Crystal & Space group & Case & Method & Electron work function [eV] \\
\hline
Bi2Sb2Se3 & R-3m & (10-17) surface & r2SCAN+rVV10 & 4.33 \\